Simulation summary

- amorphous InGaZnO4 of low density (5.24 g/cm³), H that isn't a hydroxyl's at an O vacancy holding one H (charge 0; with one electron trapped on metals): LAK on r2SCAN geometries (remark: not checked against measurements; a learned potential made the glass; such forms are almost never the stable ones; some sites may ionize in a larger cell; some sites aren't minima in HSE06) ¹H hyperfine Fermi contact term (14-site average) 53 MHz, ¹H isotropic hyperfine coupling a_iso (lowest of 14 sites) 4 MHz, ¹H Fermi contact hyperfine coupling (highest of 14 sites) 147 MHz, site-to-site variation in the isotropic ¹H hyperfine coupling (1σ, 14 sites) 44 MHz
- amorphous Ga-Zn-O with Ga:Zn = 1:5, H atom (neighbours Zn at 1.67 Å (which has 3 O), Zn at 1.78 Å (4 O); nearest O at 2.46 and 2.71 Å) at interstitial H (charge 0; as H on metal; nearest metals Zn at 1.7 Å, Zn at 1.8 Å, Zn at 3.1 Å, Zn at 3.3 Å and Ga at 3.3 Å): HSE06 on r2SCAN geometries (remark: a learned potential made the glass; the structure isn't a minimum in HSE06; this form is never the stable one in HSE06) ¹H a_iso 461 MHz, principal value of A(¹H) with the smallest magnitude 460 MHz, A_mid(¹H) (hyperfine principal value of intermediate magnitude) 460 MHz, strongest principal hyperfine coupling to the hydrogen-1 nucleus 462 MHz
- amorphous Ga-Zn oxide (Ga:Zn = 5:1), H atom (neighbours Ga at 1.62 Å (which has 3 O), Ga at 1.95 Å (3 O); nearest O at 2.70 and 2.72 Å) at an O vacancy holding one H (charge 0; as H on metal; the missing O was bonded to 3 Ga; nearest metals Ga at 1.7 Å, Ga at 2.2 Å, Ga at 2.3 Å, Zn at 3.2 Å and Ga at 3.5 Å): HSE06 on r2SCAN geometries (remark: not checked against measurements; a learned potential made the glass; this form is never the stable one in HSE06) ¹H a_iso 34.2 MHz, principal value of A(¹H) with the smallest magnitude 21.5 MHz, A_mid(¹H) (hyperfine principal value of intermediate magnitude) 22.1 MHz, strongest principal hyperfine coupling to the hydrogen-1 nucleus 59.1 MHz
- a-In–Ga–Zn–O with cation ratio In:Ga:Zn = 5:1:6, H atom (neighbours Zn at 1.78 Å (which has 4 O), Zn at 1.80 Å (4 O), In at 2.09 Å (4 O); nearest O at 2.27 and 2.37 Å) with the most spin in its sphere at interstitial H (charge 0; as H on metal; nearest metals Zn at 1.8 Å, Zn at 1.8 Å, In at 2.1 Å, Zn at 2.9 Å and In at 3.5 Å): HSE06 on r2SCAN geometries (remark: a learned potential made the glass; the structure isn't a minimum in HSE06; this form is never the stable one in HSE06) ¹H a_iso 662 MHz, principal value of A(¹H) with the smallest magnitude 660 MHz, A_mid(¹H) (hyperfine principal value of intermediate magnitude) 661 MHz, strongest principal hyperfine coupling to the hydrogen-1 nucleus 664 MHz
- a-In–Ga–Zn–O with cation ratio In:Ga:Zn = 2:1:1, H atom (neighbours Ga at 1.78 Å (which has 2 O), Zn at 1.80 Å (3 O), In at 2.23 Å (5 O); nearest O at 2.67 and 2.79 Å) at an O vacancy holding one H (charge 0; as H on metal; the missing O was bonded to 1 In, 1 Ga and 1 Zn; nearest metals Zn at 2.0 Å, Ga at 2.2 Å, In at 2.2 Å, Ga at 3.0 Å and Zn at 3.5 Å): HSE06 on r2SCAN geometries (remark: not checked against measurements; a learned potential made the glass; the structure isn't a minimum in HSE06; it may ionize in a larger cell; this form is never the stable one in HSE06) ¹H a_iso 83.3 MHz, principal value of A(¹H) with the smallest magnitude 78.6 MHz, A_mid(¹H) (hyperfine principal value of intermediate magnitude) 78.8 MHz, strongest principal hyperfine coupling to the hydrogen-1 nucleus 92.6 MHz
- amorphous Ga-Zn oxide (Ga:Zn = 2:1), H atom (neighbours Zn at 1.79 Å (which has 4 O), Zn at 1.93 Å (4 O); nearest O at 2.31 and 2.39 Å) with the most spin in its sphere at interstitial H (charge 0; as H on metal; nearest metals Zn at 1.8 Å, Zn at 1.9 Å, Zn at 2.8 Å, Zn at 3.1 Å and Ga at 3.3 Å): LAK on r2SCAN geometries (remark: a learned potential made the glass; this form is never the stable one in HSE06) ¹H a_iso 938 MHz, principal value of A(¹H) with the smallest magnitude 935 MHz, A_mid(¹H) (hyperfine principal value of intermediate magnitude) 938 MHz, strongest principal hyperfine coupling to the hydrogen-1 nucleus 940 MHz
- amorphous In-Ga-O with In:Ga = 1:5, H atom (neighbours Ga at 2.18 Å (which has 4 O); nearest O at 2.31 and 2.44 Å) with the most spin in its sphere at interstitial H (charge 0; as H on metal; nearest metals Ga at 2.2 Å, In at 2.8 Å, Ga at 2.8 Å, Ga at 3.0 Å and Ga at 3.1 Å): HSE06 on r2SCAN geometries (remark: a learned potential made the glass; the structure isn't a minimum in HSE06; this form is never the stable one in HSE06) ¹H a_iso 1305 MHz, principal value of A(¹H) with the smallest magnitude 1301 MHz, A_mid(¹H) (hyperfine principal value of intermediate magnitude) 1303 MHz, strongest principal hyperfine coupling to the hydrogen-1 nucleus 1312 MHz
- a-In–Ga–Zn–O with cation ratio In:Ga:Zn = 3:1:1, H atom (neighbours In at 1.79 Å (which has 4 O), In at 2.29 Å (3 O); nearest O at 2.71 and 2.71 Å) at an O vacancy holding one H (charge 0; as H on metal; the missing O was bonded to 4 In; nearest metals In at 2.1 Å, In at 2.1 Å, In at 2.6 Å, In at 2.6 Å and In at 2.9 Å): HSE06 on r2SCAN geometries (remark: not checked against measurements; a learned potential made the glass; it may ionize in a larger cell; this form is never the stable one in HSE06) ¹H a_iso 23.1 MHz, principal value of A(¹H) with the smallest magnitude 17.6 MHz, A_mid(¹H) (hyperfine principal value of intermediate magnitude) 18.1 MHz, strongest principal hyperfine coupling to the hydrogen-1 nucleus 33.6 MHz
- amorphous In-Ga-Zn oxide (In:Ga:Zn = 4:2:3), H atom (neighbours Zn at 1.75 Å (which has 3 O), In at 1.96 Å (3 O); nearest O at 2.61 and 2.67 Å) at an O vacancy holding one H (charge 0; as H on metal; the missing O was bonded to 2 In and 1 Zn; nearest metals In at 1.8 Å, Zn at 2.0 Å, In at 2.2 Å, In at 3.5 Å and Ga at 3.5 Å): r2SCAN (remark: not checked against measurements; a learned potential made the glass; it may ionize in a larger cell; this form is never the stable one in HSE06) ¹H a_iso 383 MHz, principal value of A(¹H) with the smallest magnitude 380 MHz, A_mid(¹H) (hyperfine principal value of intermediate magnitude) 381 MHz, strongest principal hyperfine coupling to the hydrogen-1 nucleus 388 MHz
- a-In–Ga–Zn–O with cation ratio In:Ga:Zn = 1:1:2, H atom (neighbours Zn at 1.69 Å (which has 3 O), Zn at 1.74 Å (4 O), In at 2.42 Å (4 O); nearest O at 2.71 and 2.74 Å) at an O vacancy holding one H (charge 0; as H on metal; the missing O was bonded to 1 In and 3 Zn; nearest metals Zn at 1.7 Å, In at 1.9 Å, Zn at 2.1 Å, Zn at 2.6 Å and Zn at 3.5 Å): LAK on r2SCAN geometries (remark: not checked against measurements; a learned potential made the glass; it may ionize in a larger cell; this form is never the stable one in HSE06) ¹H a_iso 107 MHz, principal value of A(¹H) with the smallest magnitude 102 MHz, A_mid(¹H) (hyperfine principal value of intermediate magnitude) 104 MHz, strongest principal hyperfine coupling to the hydrogen-1 nucleus 115 MHz
- a-In–Ga–Zn–O with cation ratio In:Ga:Zn = 1:3:2, H atom (neighbours Zn at 1.64 Å (which has 3 O), Ga at 1.80 Å (4 O); nearest O at 2.51 and 2.56 Å) at an O vacancy holding one H (charge 0; as H on metal; the missing O was bonded to 1 In, 1 Ga and 2 Zn; nearest metals Ga at 1.6 Å, Zn at 1.9 Å, In at 2.6 Å, Zn at 2.6 Å and Zn at 3.6 Å): LAK on r2SCAN geometries (remark: not checked against measurements; a learned potential made the glass; it may ionize in a larger cell; this form is never the stable one in HSE06) ¹H a_iso 6.5 MHz, principal value of A(¹H) with the smallest magnitude 5.2 MHz, A_mid(¹H) (hyperfine principal value of intermediate magnitude) 5.9 MHz, strongest principal hyperfine coupling to the hydrogen-1 nucleus 8.5 MHz
- a-In–Ga–Zn–O with cation ratio In:Ga:Zn = 1:2:1, H atom (neighbours Zn at 1.68 Å (which has 4 O), In at 1.82 Å (5 O); nearest O at 2.45 and 2.65 Å) at an O vacancy holding one H (charge 0; as H on metal; the missing O was bonded to 1 In, 1 Ga and 1 Zn; nearest metals In at 2.0 Å, Zn at 2.1 Å, Ga at 2.5 Å, Ga at 3.2 Å and Zn at 3.5 Å): LAK on r2SCAN geometries (remark: not checked against measurements; a learned potential made the glass; this form is never the stable one in HSE06) ¹H a_iso 6.1 MHz, principal value of A(¹H) with the smallest magnitude 4.7 MHz, A_mid(¹H) (hyperfine principal value of intermediate magnitude) 5.5 MHz, strongest principal hyperfine coupling to the hydrogen-1 nucleus 8.0 MHz
- a-In–Ga–Zn–O with cation ratio In:Ga:Zn = 1:3:6, H atom (neighbours Ga at 1.73 Å (which has 3 O), Zn at 1.73 Å (4 O); nearest O at 2.61 and 2.62 Å) at an O vacancy holding one H (charge 0; as H on metal; the missing O was bonded to 2 Ga and 1 Zn; nearest metals Ga at 1.8 Å, Zn at 2.0 Å, Ga at 2.4 Å, Zn at 2.5 Å and Zn at 3.1 Å): r2SCAN (remark: not checked against measurements; a learned potential made the glass; it may ionize in a larger cell; this form is never the stable one in HSE06) ¹H a_iso 164 MHz, principal value of A(¹H) with the smallest magnitude 159 MHz, A_mid(¹H) (hyperfine principal value of intermediate magnitude) 160 MHz, strongest principal hyperfine coupling to the hydrogen-1 nucleus 173 MHz
- amorphous In-Zn-O with In:Zn = 1:2, H atom (neighbours Zn at 1.82 Å (which has 3 O), In at 1.95 Å (4 O), In at 2.17 Å (5 O); nearest O at 2.73 and 2.76 Å) at an O vacancy holding two H (charge +1; as two H on metals; the missing O was bonded to 2 In and 2 Zn; nearest metals Zn at 1.9 Å, In at 2.1 Å, In at 2.3 Å, Zn at 3.0 Å and Zn at 3.4 Å): r2SCAN (remark: a learned potential made the glass; this form is never the stable one in HSE06) ¹H a_iso 23 MHz, principal value of A(¹H) with the smallest magnitude 20.1 MHz, A_mid(¹H) (hyperfine principal value of intermediate magnitude) 21.0 MHz, strongest principal hyperfine coupling to the hydrogen-1 nucleus 27.9 MHz
- a-In–Ga–Zn–O with cation ratio In:Ga:Zn = 2:3:1, H atom (neighbours Zn at 1.76 Å (which has 5 O); nearest O at 2.26 and 2.46 Å) with the most spin in its sphere at interstitial H (charge 0; as H on metal; nearest metals Zn at 1.8 Å, Ga at 2.6 Å, Ga at 2.7 Å, Ga at 2.9 Å and Zn at 3.1 Å): HSE06 on r2SCAN geometries (remark: a learned potential made the glass; this form is never the stable one in HSE06) ¹H a_iso 1096 MHz, principal value of A(¹H) with the smallest magnitude 1091 MHz, A_mid(¹H) (hyperfine principal value of intermediate magnitude) 1095 MHz, strongest principal hyperfine coupling to the hydrogen-1 nucleus 1100 MHz
- amorphous In-Ga-Zn oxide (In:Ga:Zn = 1:1:4), H atom (neighbours Zn at 1.80 Å (which has 3 O), Zn at 1.87 Å (4 O); nearest O at 2.13 and 2.31 Å) with the most spin in its sphere at an O vacancy holding two H (charge +1; as two H on metals; the missing O was bonded to 2 In and 2 Zn; nearest metals Zn at 2.0 Å, In at 2.0 Å, Zn at 2.2 Å, In at 2.9 Å and Ga at 3.0 Å): r2SCAN (remark: a learned potential made the glass; the structure isn't a minimum in HSE06; this form is never the stable one in HSE06) ¹H a_iso 730 MHz, principal value of A(¹H) with the smallest magnitude 727 MHz, A_mid(¹H) (hyperfine principal value of intermediate magnitude) 730 MHz, strongest principal hyperfine coupling to the hydrogen-1 nucleus 732 MHz